DFT results

Compound & Space group & Case & Functional & Remark & Energy of formation [eV] \\
\hline
PtNi$_{2}$Ga & I$\bar{4}$m2 & neutral Ni vacancy defect (v$_{Ni}$) (site 1 of 2), 32-atom cell, from the pure elements & r2SCAN+rVV10 & - & 0.94 \\
Ru2Rh3CoAl6 & I4/mmm & neutral Co-on-Rh antisite (site 1 of 2), 24-atom cell, from the pure elements & MACE-MPA-0 (machine-learned potential) & - & 1.14 \\
Ca3Al4Sn2 & P31m & neutral Ca-on-Sn antisite, 54-atom cell, from the pure elements & HSE06 & doubtful: it includes the strain energy of another functional's geometry & 2.61 \\
LaV$_{2}$Si$_{2}$C & P4/mmm & neutral vanadium vacancy defect (Va$_{V}$), 24-atom cell, from the pure elements & MACE-MPA-0 (machine-learned potential) & - & 3.56 \\
Mo$_{5}$Cr$_{3}$N$_{8}$ & Pmm2 & neutral Mo vacancy defect (v$_{Mo}$) (site 3 of 4), 32-atom cell, from the pure elements & PET-OMat-S (machine-learned potential) & - & 0.90 \\
ordered Sr$_{0.75}$Ca$_{0.25}$F$_{2}$ & I4/mmm & neutral Sr vacancy defect (v$_{Sr}$) (site 2 of 2), 48-atom cell, from the pure elements & r2SCAN+D3(BJ) & - & 15.33 \\
Mg$_{4}$RhPd$_{2}$Ag & R$\bar{3}$m & neutral Pd vacancy defect (v$_{Pd}$), 32-atom cell, from the pure elements & PET-MAD-S 1.6 (machine-learned potential) & - & 1.75 \\
UAsS & P4/nmm & neutral S vacancy defect (v$_{S}$), 24-atom cell, from the pure elements & PBEsol & - & 4.76 \\
Mg$_{3}$Y$_{3}$CuZnGa & P3 & neutral interstitial Ga (Ga$_{i}$), 27-atom cell, from the pure elements & r2SCAN & - & 0.33 \\
Pd$_{8}$In$_{2}$Bi & P4/mmm & neutral Bi on the Pd site (Bi$_{Pd}$) (site 1 of 3), 33-atom cell, from the pure elements & HSE06 & doubtful: it includes the strain energy of another functional's geometry & 0.76 \\
In6GaP6Sb & Cm & neutral Ga-on-In antisite (site 1 of 6), 42-atom cell, from the pure elements & PET-OMAD-S (machine-learned potential) & - & -0.24 \\
Cr$_{4}$ZnGaS$_{8}$ & I$\bar{4}$m2 & neutral interstitial Zn (Zn$_{i}$), 28-atom cell, from the pure elements & PBEsol & - & 1.98 \\
LiTl2SbCl6 & C2/m & neutral Tl vacancy, 30-atom cell, from the pure elements & PBEsol & - & 2.08 \\
La$_{2}$Cu$_{3}$PtGe$_{4}$ & P$\bar{4}$m2 & neutral Ge on the Cu site (Ge$_{Cu}$) (4-fold site), 30-atom cell, from the pure elements & PBEsol & - & 0.14 \\
ZrTi$_{2}$O$_{6}$ & C2 & neutral O vacancy defect (v$_{O}$) (site 1 of 3), 36-atom cell, from the pure elements & r2SCAN & doubtful: it includes the strain energy of another functional's geometry & 6.34 \\
Sc$_{4}$TiAl$_{3}$ & P4/mmm & neutral Sc vacancy defect (v$_{Sc}$), 32-atom cell, from the pure elements & MS-B86bl & doubtful: it includes the strain energy of another functional's geometry & 2.18 \\
NaIn$_{2}$GaI$_{4}$ & P2/m & neutral I on the Na site (I$_{Na}$), 32-atom cell, from the pure elements & mBEEF & doubtful: it includes the strain energy of another functional's geometry & 3.78 \\
Hf$_{2}$CN & R3m & neutral interstitial C (C$_{i}$), 28-atom cell, from the pure elements & OFR2 & doubtful: it includes the strain energy of another functional's geometry & 1.07 \\
Al$_{3}$B$_{2}$N$_{5}$ & R3m & neutral N vacancy defect (v$_{N}$) (site 2 of 5), 40-atom cell, from the pure elements & HSE06 & doubtful: it includes the strain energy of another functional's geometry & 4.59 \\
Sr$_{10}$Si$_{10}$O & C2/m & neutral N interstitial defect (N$_{i}$), 42-atom cell, from the pure elements & HSE06 & doubtful: it includes the strain energy of another functional's geometry & -0.92 \\
FeNi7 & P4/mmm & neutral Ni vacancy (site 2 of 3), 32-atom cell, Fe-rich & SevenNet-l3i5 (machine-learned potential) & - & 1.33 \\
Fe$_{3}$CoSi$_{4}$ & R3 & neutral Si on the Co site (Si$_{Co}$), 32-atom cell, from the pure elements & PBEsol & - & 1.67 \\
PtAl$_{8}$ & I4/mmm & neutral He interstitial defect (He$_{i}$), 27-atom cell, Al-rich & r2SCAN+SOC & doubtful: it includes the strain energy of another functional's geometry & 3.95 \\
Hf$_{3}$Zr$_{3}$PdSb$_{2}$ & P31m & neutral Zr vacancy defect (v$_{Zr}$), 27-atom cell, from the pure elements & r2SCAN+SOC & doubtful: it includes the strain energy of another functional's geometry & 3.09 \\
Pb$_{2}$SnS$_{2}$Te & P3m1 & neutral interstitial S (S$_{i}$), 36-atom cell, from the pure elements & PET-OMat-S (machine-learned potential) & - & 0.69 \\
ZrSn$_{2}$Se$_{6}$ & P$\bar{3}$m1 & neutral Zr vacancy defect (v$_{Zr}$), 36-atom cell, from the pure elements & HSE06+D3(BJ) & doubtful: it includes the strain energy of another functional's geometry & 7.94 \\
Cr$_{4}$AgZnS$_{8}$ & I$\bar{4}$m2 & neutral Zn on the Cr site (Zn$_{Cr}$), 28-atom cell, from the pure elements & HSE06 & doubtful: it includes the strain energy of another functional's geometry & 2.43 \\
Mg$_{2}$Pt$_{5}$Au & Pbam & neutral Mg on the Pt site (Mg$_{Pt}$) (site 2 of 3), 32-atom cell, from the pure elements & PET-OMAD-S (machine-learned potential) & - & -0.74 \\
Rb3CoH6 & Fm-3m & neutral Rb vacancy (12-fold site), 40-atom cell, from the pure elements & HSE06 & doubtful: it includes the strain energy of another functional's geometry & 2.24 \\
BaPd$_{6}$Si$_{4}$ & P$\bar{6}$m2 & neutral Pd vacancy defect (v$_{Pd}$) (11-fold site), 33-atom cell, from the pure elements & MS1 & doubtful: it includes the strain energy of another functional's geometry & 2.23 \\
Ru$_{2}$Ni$_{3}$CuAl$_{6}$ & P4mm & neutral Cu on the Ru site (Cu$_{Ru}$) (site 2 of 2), 48-atom cell, from the pure elements & AM05 & doubtful: it includes the strain energy of another functional's geometry & 0.33 \\
Ca$_{3}$NTe & Pm$\bar{3}$m & neutral Te vacancy defect (v$_{Te}$), 40-atom cell, from the pure elements & AM05 & doubtful: it includes the strain energy of another functional's geometry & 3.90 \\